Computed values

Ca2Eu2As2O (space group Cmm2), 2 + 2 superlattice
functional: SevenNet-0 (machine-learned potential)
cell volume per atom: 24.5 Å^3/atom

PtPdFe3 (space group No. 107)
functional: DFT-PBEsol
E_form: -0.05 eV atom⁻¹

BaMg2Co (space group No. 63)
functional: PBEsol+DMFT
computed band gap Eg: 0.00 eV

KNaYb2Se4 (space group No. 164), m/n superlattice, m = 2, n = 2
functional: DFT-PBEsol
cell volume per atom: 25.8 Å^3/atom

Bi2VSbO8 (space group No. 82), m/n superlattice, m = 1, n = 1
functional: TM
E_form: -1.74 eV atom⁻¹

CdTiAl2 (space group P4/mmm)
functional: MACE-MPA-0 (machine-learned potential)
E_form: -0.22 eV atom⁻¹

SrCaNi2Sn2Ge4 (space group No. 38), m/n superlattice, m = 1, n = 1
functional: PET-OMat-S (machine-learned potential)
K0: 69 GPa

Rh6CoNi (space group No. 51), m/n superlattice, m = 2, n = 2
functional: MACE-MPA-0 (machine-learned potential)
K0: 253 GPa